Computed values

At the r2SCAN+U level, Cr4RhSn3(PO4)8 in No. 8 shows a formation energy of -2.2 eV/atom.
According to r2SCAN meta-GGA, Rh4Pt in No. 71 has a formation energy of 0.0 eV/atom.
According to r2SCAN meta-GGA, TiAl2Si in No. 139 has a formation energy of -0.4 eV/atom.
According to r2SCAN+rVV10, CsAu2Bi2 in No. 11 has a formation energy of -0.2 eV/atom.
At the HSE06+D3 level, Sb2SiTe4 in No. 166 shows a formation energy of 0.0 eV/atom.
According to r2SCAN meta-GGA, TiMo2AlC2 MAX phase has a formation energy of -0.5 eV/atom.
At the r2SCAN meta-GGA level, ZrFe10Si2 in No. 71 shows a formation energy of -0.2 eV/atom.
At the r2SCAN meta-GGA level, CuHgSI in No. 33 shows a formation energy of -0.3 eV/atom.